beta-trisilicon tetranitride in P6_3/m, complex of P on the Si site and H in an interstitial position, net spin 0 μB at charge +2 and 1 μB at charge +1, in a metastable form at charge +2 by DD-r2SCAN (remark: a lower electronic state was found; it has rearranged away from the named sites; one charge is never the lowest (negative U); the pair isn't bound at some charges; one vibration describes it poorly; from an extrapolated curve; such values missed their lab check) -> S (q = +1, from the q = +2 geometry) 38
indium gallium zinc oxide (InGaZnO4) in P2/m, complex of Sn on the Ga site and an O monovacancy, with its cations ordered, on the O site with 1 Ga + 3 In neighbours at a mean 2.15 Å, net spin 0 μB at charge +3 and 1 μB at charge +2, in a metastable form at charge +2 by DFT (r2SCAN) (remark: one charge is never the lowest (negative U); the pair isn't bound at some charges; one vibration describes it poorly; from an extrapolated curve; such values missed their lab check) -> S (q = +2, from the q = +3 geometry) 47
monoclinic HfO2 in P21/c, interstitial N, net spin 0 μB at charge +1 and 1 μB at charge 0, in a metastable form at charge +1 by HISS (remark: a lower electronic state was found; one vibration describes it poorly; from an extrapolated curve; such values missed their lab check) -> S (q = 0, from the q = +1 geometry) 160
quartz (silicon(IV) oxide) in P3_221, Si monovacancy, net spin 1 μB at charge -1 and 0 μB at charge -2, in a metastable form at charge -2 by HISS (remark: one charge is never the lowest (negative U); one vibration describes it poorly; such values missed their lab check) -> S (q = -1, from the q = -2 geometry) 55, effective phonon energy ħΩ in charge state -1, along the -1/-2 configuration coordinate 22 meV, S (q = -2, from the q = -1 geometry) 60, effective phonon energy ħΩ in charge state -2, along the -1/-2 configuration coordinate 21 meV, emission bandwidth at 0 K for electron capture by a center of charge -1 0.59 eV, emission FWHM at 0 K for hole capture in charge state -2 0.56 eV